Q: What does HISS give for a W vacancy near the interface of amorphous HfO2 on monolayer WSe2 (3.2 Å into the monolayer WSe2 from interface 1, at a site bonded to 6 Se, Fermi level at the VBM of monolayer WSe2, against bcc W) (remark: one site in one model; the defect moves or rebonds away from this site; a hybrid's energy for a metal is a doubtful reference; not checked against measurements)?
A: The E_f (q = +2) is 4.55 eV.

Q: What does r²SCAN+rVV10//rev-vdW-DF2 give for the reaction Rh(hfac)(CO)* → Rh(CO)* + hfac* on Rh(100) (hfac: hexafluoroacetylacetonate) (remark: the same calculation in rev-vdW-DF2 missed its lab check)?
A: The activation energy (Ea) relative to the adsorbed reactant state is 1.27 eV.

Q: What does PBEsol ΔSCF on r²SCAN+rVV10 geometries give for a C atom (bonded to O and 2 C; one of 2 alike) of intact adsorbed hexafluoroacetylacetone (enol) on fluorinated monoclinic HfO2(-111), with 18.3 F per nm² (coverage 0.76 per nm²) (remark: not checked against measurements; the surface is metastable, as it has a lower form; a bond of the surface opens)?
A: The core-level C 1s binding-energy shift (relative to C bonded to O and 2 C in gaseous Hhfac, a mean over 2 such atoms) is -0.05 eV.

Q: What does RPBE//rev-vdW-DF2 give for the reaction SiCl2I* → SiCl2* + I* on Co/Si-terminated CoSi2(110) (remark: not checked against measurements)?
A: The reaction energy E_rxn, non-interacting separate adsorbates is 0.05 eV.

Q: What does RPBE on rescaled r²SCAN geometries give for a freestanding 3.03-nm-thick (111)-oriented thin film of cubic OsAl (Pm-3m, cubic) (thickness 35 atomic layers, two Al-terminated surfaces, T = 300 K, I ∥ [1-21]) (remark: not checked against measurements)?
A: The ballistic Landauer conductance per unit width at μ − EF = -0.2 eV is 35.6 G₀/nm, the ballistic Landauer conductance per unit width at μ − EF = -0.1 eV is 36.0 G₀/nm, the ballistic Landauer conductance per unit width at μ − EF = +0.1 eV is 30.2 G₀/nm and the ballistic Landauer conductance per unit width at μ − EF = +0.2 eV is 29.1 G₀/nm.

Q: What does r2SCAN give for the V_Ta–C complex in tetragonal Ta4N5 (I4/m, tetragonal) (1 N neighboring C, with off-lattice displacement of host N)?
A: The C Bader charge is -0.10 e and the volume of the C atom's Bader basin is 9.0 Å^3.

Task: estimate the ωB97X-D3(BJ) result for the transition state of the gas-phase ligand exchange NiH(tmeda)Cl + BH3 → NiH2(tmeda) + BH2Cl (triplet path, step 1 of 2; tmeda: tetramethylethylenediamine).
Answer: imaginary frequency magnitude 144 cm^-1, sum of Hirshfeld atomic charges Σq over the fragment from reactant 1 0.01 e and fragment spin population of reactant 1 1.98

Task: estimate the r2SCAN result for grain boundary diffusion of Mg along the Σ5 (210)[001] symmetric tilt grain boundary in fcc Cu (remark: this method missed its lab check).
Answer: relative energy of substitutional Mg, referenced to the most stable Mg state there 0.12 eV, energy difference between the substitutional Mg–vacancy pair on Cu sites and the most stable state of Mg there 0.00 eV and ΔE_int for Mg (interstitial or interstitialcy, relative to the most stable Mg state there) 0.29 eV

Q: What does B3LYP-D4/C-PCM give for the intermediate in the aqueous oxidation of the Si-Ge bond of SiH(GeH3)2-GeH3 (a cluster model of SiGe) by H2O2 with HF (3 further explicit waters, etchant at 1 mol/L, its parts already together, multistep oxidation; at this point: adduct)?
A: The length of the Si–Ge bond to the leaving group is 2.414 Å, the Si–O bond distance (new bond) is 1.856 Å and the angle between the newly formed bond and the leaving-group bond is 84 °.

Task: estimate the r²SCAN+rVV10 result for an N atom (in C7H11NZr; bonded to 2 C and Zr; accepting an H bond from O) of the adsorbed product of the step O-H* + O-Zr(C5H5)(NMe2)2* → (O)2Zr(C5H5)(NMe2)* + HNMe2 (earlier: ZrCp(NMe2)3 binds at O-H and loses NMe2 as HNMe2) on hydroxylated α-Al2O3(0001), with 15.3 bridging OH per nm² (coverage 0.73 per nm²) (remark: the product may have lower forms).
Answer: d_N-C 1.45 Å, d_N-Zr 2.17 Å, H···acceptor distance of the hydrogen bond accepted from O 1.59 Å and z − z(top heavy atom of the adsorbate-free surface) 2.3 Å

Task: estimate the r2SCAN result for Ge on Si's site next to Si on N's site in beta-Si3N4 (P63/m) (in its lowest form at each charge) (remark: not checked against measurements).
Answer: relaxation volume at charge -1, Fermi level at the top of the valence band 12.8 Å^3, V_rel (q = -1, EF = CBM) 10.5 Å^3, gradient of formation energy against tensile biaxial strain, (001) plane, charge -1, p-type limit (EF at VBM) -271 meV/%, lowest slope of formation energy vs. tensile strain among defect orientations, uniaxial stress along [100], charge -1, Fermi level at the valence band maximum -232 meV/% and maximum strain derivative of the defect formation energy over orientations, uniaxial tension along [100], charge state -1, Fermi level at the VBM 116 meV/%

Task: estimate the PBEsol result for tetragonal titanium(IV) oxide (TiO2) (I4_1/amd, tetragonal) (anatase, uniaxial-stress tensile loading along [110]) (remark: not checked against measurements; in r2SCAN an instability sets in before the peak).
Answer: engineering tensile strain at peak stress 42.5 %